Simulation summary

With PBEsol ΔSCF on r2SCAN+rVV10 geometries, we obtain for a surface Zn atom (bonded to 3 O, and to Cl of the adsorbate; level with the adsorbate-free surface's top heavy atom; one of 3 alike) beside the adsorbed product of the step SiCl3* → SiCl2* + Cl* (earlier: Si2Cl6 dissociates at its bond to SiCl3; SiCl3 = trichlorosilyl) on bare wurtzite ZnO(10-10) (coverage 0.75 per nm²) (remark: its lab check passed, but had no case like this; its calibration, in a metal, may not carry over; the product may have lower forms) a Zn 2p3/2 binding energy (referenced to the vacuum level of the adsorbate-free surface, calibrated to one measured line) of 1026.28 eV.
Calculations on an O atom (bonded to 3 In and 1 Zn; 3.46 Å from the defect) at an O vacancy with one H 2.8 Å away (charge -1; as H on metal; the missing O was bonded to 4 In; the metals nearest to the vacant site are In at 1.7 Å, In at 2.0 Å, In at 2.2 Å, In at 2.4 Å and Ga at 3.4 Å) in amorphous In-Ga-Zn oxide (In:Ga:Zn = 3:2:1) with r²SCAN (remark: such values missed their lab check; a learned potential made the glass; it may ionize in a larger cell; metals trap two of the electrons, and in HSE06 such forms are almost never as stable as charge +1) yield a ¹⁷O quadrupole coupling constant (C_Q) of -0.35 MHz and a quadrupolar asymmetry parameter η<sub>Q</sub> of 0.82.
With LC-ωPBE-D3(BJ)/SMD//B3LYP-D4, we obtain for the wet-etch step in which HF<sub>2</sub>⁻(aq) cleaves the Si-Si bond of SiH<sub>3</sub>-SiH<sub>3</sub> (cluster model of Si) (no further explicit waters, etchant at 1 mol/L, associative path) (remark: this method missed its lab check; B3LYP-D4 and ωB97M-V disagree, so the saddle may be misplaced; with so few waters the barrier may be far off) a Gibbs free energy barrier at 25 °C (largest rise from the reactants or any preceding minimum) of 88.3 kJ mol⁻¹ and a log₁₀(k<sub>TST</sub>/s⁻¹) per bond (25 °C, [etchant] = 1 M) of -2.7.
Calculations on Cl<sub>Te</sub> in zinc telluride (ZnTe) [F-43m, no. 216] (charge +1, C3v symmetry, atom: the defect's Cl, with 3 Zn as neighbours) with PBEsol at r2SCAN's lattice yield an Einstein frequency along the stiffest axis (all other atoms fixed, 64-site supercell, single k-point) of 130 1/cm.
With DD-RSH-CAM, we obtain for Hf<sub>Ce</sub> in ceria (cerium dioxide) [Fm-3m, no. 225] a ZPL of the conduction-band-to-defect transition (initial charge state +3) of 3.76 eV, a relaxation energy for electron capture in charge state +3 of 1.29 eV, an average vibrational quantum for electron capture by a centre of charge +3 of 98 meV, a Huang–Rhys factor (lower bound) for electron capture in the +3 charge state of 13.2, a classical energy barrier to non-radiative electron capture by the defect in charge state +3 of 1.18 eV and an emission peak energy for radiative electron capture in charge state +3 of 2.47 eV.
With r2SCAN on HSE06 geometries, we obtain for F<sub>N</sub>–Mg<sub>Ga</sub> in wurtzite gallium(III) nitride (charge 0, spin 1/2, about C1 symmetry, nucleus: N with 4 Ga at 1.94 to 1.96 Å, 1.96 Å from the atom with the most spin) (remark: this charge is never the stable one) a ¹⁴N nuclear quadrupole coupling constant of -0.09 MHz and a N↑ − N↓ in the atom's Voronoi cell of 0.065 electrons.
Calculations on the reaction TiCl* → Ti* + Cl* on Si/Ti-terminated Ti5Si3(0001) with optB88-vdW//rev-vdW-DF2 (remark: the same calculation in rev-vdW-DF2 missed its lab check) yield an intrinsic activation energy of the surface step, from the adsorbed reactant of 0.46 eV.
Calculations on the wet-etch step in which aqueous H<sub>2</sub>F<sub>3</sub>⁻ breaks the Si-N bond of the SiCN cluster model Si(CH<sub>3</sub>)(NH<sub>2</sub>)<sub>2</sub>-NHSiH<sub>3</sub> (3 further explicit waters, etchant at 1 mol/L, an alternative to the lowest path found, associative path) with LC-ωPBE-D3(BJ)/SMD//B3LYP-D4 (remark: this method missed its lab check; rough, as a constrained structure stands in for a saddle; ωB97M-V's Si-N barriers are far below those from measured etch rates) yield a Gibbs free energy barrier at 25 °C (largest rise from the reactants or any preceding minimum) of 40.4 kJ mol⁻¹.
With r²SCAN, we obtain for Be<sub>W</sub> in tungsten (W) [Im-3m, no. 229] (remark: not checked against measurements) a solution energy of Be relative to bulk Be of 1.13 eV.
Calculations on the second transition state in the aqueous cleavage of the Si-N bond of Si(NH2)2-NH in the ring Si(NH2)2NH(SiH2NH)3 (a cluster model of silicon nitride) by acid hydrolysis with H3O⁺ (3 further explicit waters, etchant at 1 mol/L, associative path; at this point: H transfer) with B3LYP-D4/C-PCM yield a Si–N(leaving group) distance of 1.745 Å and an unsigned wavenumber of the imaginary mode of 478 1/cm.
Calculations on an O atom (neighbours Ga at 1.83 Å (which has 4 O), Zn at 1.99 Å (4 O), In at 2.04 Å (5 O)) in low-density amorphous InGaZnO<sub>4</sub> (5.24 g/cm³) (defect-free, quenched sample 7, rearranged to a lower form, 1 eV broadening, energy scale calibrated to ZnO's measured peak) with LAK with a full core hole on r2SCAN geometries (remark: not checked against measurements; a learned potential made the glass) yield an O K-edge XANES peak height (absolute cross section, peak 1 of 3) of 0.93 Mb, a peak absorption cross section at the oxygen K edge (2nd peak out of 3) of 0.74 Mb and a maximum cross-section of the 3rd of 3 peaks in the O K-edge absorption spectrum of 0.62 Mb.
With HSE06, we obtain for Pb on Al's site in Ga3AlP4 [P-43m] (an ordered alloy, with the pure elements as reservoirs) (remark: not checked against measurements) an energy of defect formation with the Fermi level at the gap centre of 2.63 eV, a stable charge state q at midgap E<sub>F</sub> of 1 e, a defect formation energy at the valence band maximum (q = +1) of 1.49 eV, a defect formation energy at the valence band maximum (q = 0) of 3.28 eV and a defect formation energy at the valence band maximum (q = -1) of 5.49 eV.
With r²SCAN, we obtain for an O atom (bonded to 3 In; to 4 In without the defect; 3.84 Å from the defect) at an O vacancy (charge +2; the missing O was bonded to 2 In and 1 Ga; nearest metals Ga at 1.3 Å, In at 2.4 Å, In at 2.5 Å, Zn at 2.9 Å and In at 3.3 Å) in amorphous 10:1:1 indium-gallium-zinc oxide (remark: not checked against measurements; a learned potential made the glass; includes a lasting rearrangement of the glass; without the cell's charged background, about 0.2 eV higher per unit of positive charge; with the core hole its sign may differ) a ΔE<sub>B</sub>(O 1s, initial state) with respect to the pristine-film O average of 0.12 eV and an initial-state ΔBE(O 1s) vs. the same atom without the defect of -0.10 eV.
Calculations on a gain peak (mostly the rock of CH3 bonded to C; the higher in wavenumber of 2 such) in the infrared difference spectrum (after less before, reacting groups only, field normal to the surface, 20 cm-1 line width) of the step O-SiMe3* + [AlMe2(OiPr)]2 → O-Al2Me3(OiPr)2* + SiMe4 (earlier: SiMe3(NMe2) binds at O-H and loses NMe2 as HNMe2) on (101) surface of α-cristobalite SiO<sub>2</sub> with 4.9 Q³ silanols/nm² (1.6 nm² cell) with r2SCAN+rVV10 (remark: such values missed their lab check in r2SCAN+rVV10; the product may have lower forms) yield a harmonic frequency of 1154 1/cm.
Calculations on La- and V-codoped o-HfO<sub>2</sub> (Pca2₁), La at 6.25% and V at 6.25% of the cation sublattice (stress-free, one quasi-random Hf28La2V2O64 cell, uniform polarization reversal with the polar and spacer layers swapping roles) with r²SCAN (remark: the same calculation in r2SCAN+rVV10 missed its lab check; another path to the same state is lower; real films switch at far lower fields) yield an intrinsic coercive field from max. dE/dP along the path, forward switching of 5.7 MV/cm and an intrinsic coercive field from max. dE/dP along the path, backward switching of 11.6 MV/cm.
With r2SCAN+rVV10, we obtain for monoclinic HfO<sub>2</sub>, space group P21/c, with Mg on 6.25% and Mo on 6.25% of cation sites (stress-free, one quasi-random Hf28Mg2Mo2O64 cell) a theoretical density of 9.588 g/cm³ and an effective IR-active phonon frequency of 334 1/cm.